Simulation summary

- S-decorated V_O near the interface between amorphous Al2O3 and the (-201) face of β-Ga2O3, 1.1 Å into the a-Al2O3 from interface 1: HSE06 (remark: one site in one model; a metastable level; the passivant doesn't stay bonded at the defect; includes a wider rearrangement of the stack; this method missed its lab check) thermodynamic transition level ε(+4/+3) relative to the β-Ga2O3 VBM 2.77 eV
- an O vacancy near the interface of amorphous SiO2 on β-Ga2O3(010), 0.9 Å into the β-Ga2O3 from interface 1, at a site bonded to 3 Ga: HSE06 (remark: one site in one model; a metastable level; this method missed its lab check) thermodynamic transition level ε(+2/+1) relative to the β-Ga2O3 VBM 3.09 eV, transition level below conduction band of β-Ga2O3 (+2/+1) 1.10 eV, thermodynamic transition level ε(+2/+1) relative to the valence band maximum of amorphous SiO2 3.62 eV, thermodynamic transition level (+2/+1), energy below the conduction band minimum of amorphous SiO2 3.86 eV, thermodynamic transition level ε(+1/0) relative to the β-Ga2O3 VBM 2.60 eV, transition level below conduction band of β-Ga2O3 (+1/0) 1.59 eV